{"formula": "Cu(111) (clean surface)", "case": "tricarbonyl(trimethylenemethane)ruthenium adsorbed on a full inhibitor layer of butanethiol (bound by BuSH → C4H9S* + ½ H2; 6.1 per nm²), less one molecule per cell,, 1.48 nm² cell, gas at 10 Pa", "xc": "transition-state theory on optB88-vdW//r²SCAN+rVV10", "remark": "not checked against measurements; with estimated vibrations", "log10(θ) at adsorption-desorption equilibrium for the intact molecule, 250 °C, reactions ignored": -7.2}
{"formula": "amorphous HfO2 surface with an OH density of 6.7 nm⁻²", "case": "H2O adsorbed on a full inhibitor layer of 3-hexyne (bound by hexyne + H* → C6H11*; 2.5 per nm²), 1.19 nm² cell, gas at 10 Pa", "xc": "transition-state theory on optB88-vdW//r²SCAN+rVV10", "remark": "r2SCAN+rVV10 missed its lab check on layers' densities and losses; one patch of a glass that a learned potential made", "log10(θ) at adsorption-desorption equilibrium for the intact molecule, 250 °C, reactions ignored": -3.5}
{"formula": "methyl-functionalized amorphous SiO2 representing SiOCH (Si-CH3 density 2.8 nm⁻², OH density 1.4 nm⁻²) after the surface reaction O-H* + WF6 → O-WF5* + HF", "case": "H2 adsorbed, 1.45 nm² cell, gas at 10 Pa", "xc": "transition-state theory on optB88-vdW//r²SCAN+rVV10", "remark": "not checked against measurements; one patch of a glass that a learned potential made; the slab may have a lower form", "log10(θ) at adsorption-desorption equilibrium for the intact molecule, 250 °C, reactions ignored": -6.7}
{"formula": "amorphous Al2O3 surface with an OH density of 7.2 nm⁻²", "case": "WCl5 adsorbed on a full inhibitor layer of aniline (bound by aniline + OH* → C6H6N* + H2O; 4.5 per nm²), 1.11 nm² cell, gas at 10 Pa", "xc": "transition-state theory on HSE06-D3(BJ)//r²SCAN+rVV10", "remark": "not checked against measurements; its electronic state is in doubt; one patch of a glass that a learned potential made; the slab has a lower form; with estimated vibrations", "log10(θ) at adsorption-desorption equilibrium for the intact molecule, 400 °C, reactions ignored": -10.0}
{"formula": "a-Si3N4 with 4.3 NH2/nm² and 4.3 NH/nm²", "case": "tetrakis(dimethylamido)titanium adsorbed on a full inhibitor layer of acetic acid (bound by AcOH + NH2* → C2H3O2* + NH3; 4.3 per nm²), 1.16 nm² cell, gas at 10 Pa", "xc": "transition-state theory on optB88-vdW//r²SCAN+rVV10", "remark": "not checked against measurements; one patch of a glass that a learned potential made; the slab has a lower form; with estimated vibrations", "log10(θ) at adsorption-desorption equilibrium for the intact molecule, 250 °C, reactions ignored": -5.0}
{"formula": "Si(100)-(2×1) with two Cl per dimer, one on each dimer atom", "case": "GeCl4 adsorbed, 1.18 nm² cell, gas at 10 Pa", "xc": "transition-state theory on optB88-vdW//r²SCAN+rVV10", "remark": "not checked against measurements", "log10(θ) at adsorption-desorption equilibrium for the intact molecule, 250 °C, reactions ignored": -8.8}
{"formula": "clean (100)-oriented TiN surface", "case": "HfCl4 adsorbed on a full inhibitor layer of acetylacetone (enol) (bound by Hacac → C5H7O2* + ½ H2; 3.4 per nm²), less one molecule per cell,, 1.78 nm² cell, gas at 10 Pa", "xc": "transition-state theory on optB88-vdW//r²SCAN+rVV10", "remark": "not checked against measurements; it binds more strongly between the inhibitors; with estimated vibrations", "log10(θ) at adsorption-desorption equilibrium for the intact molecule, 250 °C, reactions ignored": -8.9}
{"formula": "Cu2O(100) with 5.6 bridging OH per nm² (a model of copper's native oxide)", "case": "HfCl4 adsorbed on a full inhibitor layer of 3-hexyne (bound by hexyne + H* → C6H11*; 2.8 per nm²), less one molecule per cell,, 1.43 nm² cell, gas at 10 Pa", "xc": "transition-state theory on rev-vdW-DF2//r²SCAN+rVV10", "remark": "not checked against measurements; with estimated vibrations", "log10(θ) at adsorption-desorption equilibrium for the intact molecule, 250 °C, reactions ignored": -3.7}
{"formula": "native oxide of tungsten, modeled as amorphous WO3 with 4.1 OH per nm²", "case": "tetrakis(tert-butoxo)hafnium adsorbed, 1.46 nm² cell, gas at 10 Pa", "xc": "transition-state theory on HSE06-D3(BJ)//r²SCAN+rVV10", "remark": "not checked against measurements; one patch of a glass that a learned potential made", "log10(θ) at adsorption-desorption equilibrium for the intact molecule, 250 °C, reactions ignored": -4.3}
{"formula": "Mo(110) (clean surface)", "case": "bis(ethylbenzene)molybdenum adsorbed on a full inhibitor layer of aniline (bound by aniline → C6H6N* + ½ H2; 2.6 per nm²), 1.54 nm² cell, gas at 10 Pa", "xc": "transition-state theory on r²SCAN+rVV10", "remark": "not checked against measurements; a structure isn't fully relaxed; with estimated vibrations", "log10(θ) at adsorption-desorption equilibrium for the intact molecule, 250 °C, reactions ignored": -6.4}
{"formula": "amorphous InGaZnO4 with 6.9 OH per nm²", "case": "tetrakis(dimethylamido)hafnium adsorbed on a full inhibitor layer of (dimethylamino)trimethylsilane (bound by SiMe3(NMe2) + H* → SiC3H9* + C2H7N; 3.4 per nm²), 1.16 nm² cell, gas at 10 Pa", "xc": "transition-state theory on optB88-vdW//r²SCAN+rVV10", "remark": "not checked against measurements; one patch of a glass that a learned potential made; the slab has a lower form; with estimated vibrations", "log10(θ) at adsorption-desorption equilibrium for the intact molecule, 250 °C, reactions ignored": -7.8}
{"formula": "W(110) (clean surface)", "case": "MoO2Cl2 adsorbed on a full inhibitor layer of butylphosphonic acid (bound by BuPO3H2 → PC4H10O3* + ½ H2; 5.4 per nm²), 1.48 nm² cell, gas at 10 Pa", "xc": "transition-state theory on rev-vdW-DF2//r²SCAN+rVV10", "remark": "not checked against measurements; the adsorbed precursor is ionized, so this holds only at about one per cell; with estimated vibrations", "log10(θ) at adsorption-desorption equilibrium for the intact molecule, 400 °C, reactions ignored": -6.5}